Calculated properties

ZnGeSbP [I212121] by optB88-vdW => VRH shear modulus G 31.12 GPa, E_VRH 78.34 GPa, maximum zone-centre phonon frequency ω_max of the modelled cell 304.1 cm-1, Poisson's ratio (Voigt–Reuss–Hill average) 0.259, polycrystalline longitudinal sound velocity 4.473 km s⁻¹, v_t (polycrystal) 2.552 km s⁻¹
MgCu3Zn9 intermetallic [P-1], V_Cu× (next to 2 Cu and 8 Zn), 26 atoms per supercell, pure elements as reference by r2SCAN => formation enthalpy 0.61 eV
CaPtAl intermetallic [P4/nmm] by HSE06 (remark: doubtful: it includes the strain energy of another functional's geometry) => formation enthalpy -1.04 eV per atom
YZnGa5 intermetallic [P4/mmm], V_Ga× (11-fold site), periodic cell with 28 atoms by r2SCAN => average DOS within approximately ±0.4 eV of the Fermi level 0.334 states/eV per atom
ScAlN2 (scandium aluminum nitride) [P3m1], In_Al (site 1 of 2), 1 out of 8 by B3PW91 => theoretical largest energy gap near the Fermi level 4.679 eV, theoretical occupied-unoccupied gap 4.679 eV
Y2Al3 [Cmcm] by r2SCAN+SOC => average DOS within approximately ±0.4 eV of the Fermi level 0.613 states/eV per atom
magnesium oxide (MgO) [Fm-3m] by r2SCAN => theoretical largest energy gap near the Fermi level 5.684 eV, theoretical occupied-unoccupied gap 5.684 eV; vs experimental value: band gap = 7.7 eV (approximate)
TlMnAlF6 [P312], neutral O interstitial, 27-atom cell, from the pure elements by r2SCAN+rVV10 => formation enthalpy 0.69 eV
NbNi2Sn [Fm-3m], (110) surface, 8.7 Å film by r2SCAN+rVV10 => average DOS within approximately ±0.2 eV of the Fermi level 0.549 states/eV per atom
M-gadolinium tantalate, S_O (4-fold site), 1 out of 16 by r2SCAN => net spin magnetisation per cell 28 μB, maximum atom-resolved spin moment 6.752 μB
Mg2Au4CuSn intermetallic [R-3m], (10-10) surface, 6.6 Å slab by r2SCAN+SOC => theoretical energy gap 0.00 eV
VTeSe4 [C2/m], atomically thin sheet, 1L nanosheet by r2SCAN+SOC => average DOS within approximately ±0.2 eV of the Fermi level 0.189 states/eV per atom, maximum atom-resolved spin moment 1.603 μB, magnitude of the largest atomic orbital magnetic moment 0.039 μB
Ti7Al6 intermetallic [R-3m], V_Al×, supercell size: 52 atoms, chemical potential limit: Ti-rich by PET-MAD-S 1.6 (machine-learned potential) => formation enthalpy 1.02 eV
Ba2UCoO6 (barium uranium cobalt oxide) [Fm-3m] by r2SCAN (remark: doubtful) => average DOS within approximately ±0.4 eV of the Fermi level 0.454 states/eV per atom, spin polarization ratio near the Fermi energy -77.86 %
Sc4AgZn2In intermetallic [R-3m], Mg_Zn, 1 out of 8 by r2SCAN => lattice constant a 4.849 Å, c 23.74 Å, mean distance between the dopant and its 14 nearest neighbours 3.183 Å, relative change in mean atomic volume 1.200 %
NaLi2AgI4 (sodium lithium silver iodide) [I-42m] by r2SCAN => hole effective mass (harmonic mean over directions) 1.094 mₑ
Fe2Co2PtNi intermetallic [P-3m1], (10-10) surface, 10.5 Å slab by HSEsol => average DOS within approximately ±0.2 eV of the Fermi level 0.166 states/eV per atom, spin polarization ratio near the Fermi energy 27.25 %, maximum atom-resolved spin moment 3.416 μB
Mn5Al intermetallic [Cmmm] by TM => total magnetic moment per atom 0.58 Bohr magnetons per atom
Na2CdMnCl6 (sodium cadmium manganese chloride) [R3] by r2SCAN => theoretical largest energy gap near the Fermi level 2.956 eV, theoretical occupied-unoccupied gap 2.956 eV
Rb2KMnF6 (rubidium potassium manganese fluoride) [I4/m] by r2SCAN => maximum atom-resolved spin moment 3.433 μB
LaAgAsF, film, in (100) orientation,, roughly 8 angstroms thick, using the ordered phase's crystallographic axes by HISS => theoretical energy gap 0.45 eV
Cd3STe2 [P1], I_Te (site 1 of 4), 1 out of 8 by r2SCAN => lattice constant a 4.513 Å, length of lattice vector b 7.764 Å, c 12.01 Å, mean distance between the dopant and its 4 nearest neighbours 3.092 Å, relative change in mean atomic volume 2.182 %
NaMg2AlSe4 (sodium magnesium aluminum selenide) [I-42m], (100) surface, 9.4 Å slab by PBEsol => theoretical smallest valence-to-conduction band gap at the same k-point 1.714 eV
LiAgAlGaS4 [I-4] by rSCAN => hole effective mass (harmonic mean over directions) 1.525 mₑ, mixing energy relative to LiAgAl2S4 and LiAgGa2S4 in the I-4 structure 2.139 meV/atom
wolframite-type scandium tantalate [P2/c], Mo_Ta, 1 out of 4 by r2SCAN => lattice constant a 4.814 Å, length of lattice vector b 5.685 Å, c 5.127 Å, mean distance between the dopant and its 6 nearest neighbours 1.989 Å, relative change in mean atomic volume -0.344 %
Cu2O3 [Fdd2], (010) surface, 11.9 Å film by HLE16 => ionization energy 8.56 eV
La2SnI2 (lanthanum tin iodide) [R-3m], Y_La, 1 out of 14 by PET-OMat-S+D3(BJ) (machine-learned potential) => substitution energy 0.15 eV
Ag4TeO5(001) surface [I4/m], 3.9 Å slab by r2SCAN+SOC => theoretical energy gap 0.77 eV
Ti6Bi2N [P-3m1] by PBEsol => min. optical phonon freq. at Γ (imag. as negative) 78.10 cm-1
Hf3Zr2C2N3(110) surface [I4mm], 6.8 Å slab by SOGGA => average DOS within approximately ±0.2 eV of the Fermi level 0.235 states/eV per atom
L12 Pt3Ag, Ti_Ag, 1 out of 8 by PBEsol => substitution energy -3.95 eV
Co2AlSi2 (cobalt aluminum silicide) [P-3m1], (10-10) surface, 6.7 Å slab by HSE06 => theoretical energy gap 0.00 eV